Simulation summary

[HSE06+D3(BJ)] In3Te4 in R-3m, Al on the In site (site 1 of 2), 1-in-12 replacement: energy of substitution = 0.02 eV
[r²SCAN] CuBa2HgO4 in P4/mmm: electronic density of states near the Fermi level (within about 0.4 eV) = 0.106 states/eV per atom
[r2SCAN+SOC] (010) PtNbSi surface in Pnma, 7.6 Å thin film: WF = 4.61 eV
[r²SCAN] BaRu2BP in I4mm: C33 = 111.8 GPa, C44 = 27.68 GPa, ν (Hill average) = 0.272, longitudinal acoustic velocity (polycrystalline average) = 4.927 km s⁻¹, transverse sound velocity vt of the polycrystalline aggregate = 2.759 km s⁻¹, elastic Debye temperature θD = 343.7 K
[r²SCAN] Al8LaMg3 in P3: lattice parameter a = 5.556 Å, c = 8.763 Å
[r²SCAN] Pb4SnSe5 in C2/m, neutral Se-on-Pb antisite (site 1 of 2), 30-atom cell: average outward breathing displacement of the defect's nearest neighbours = 0.086 Å, maximum displacement of a host atom from its unrelaxed position = 0.268 Å
[MACE-MPA-0 (machine-learned potential)] tetragonal perovskite strontium hafnium oxide, Sb on the Hf site, 1-in-6 replacement: energy of substitution = 7.02 eV
[PBEsol] (100) Zr4N3 surface in I4/mmm, 9.1 Å thin film: electronic density of states near the Fermi level (within about 0.2 eV) = 0.560 states/eV per atom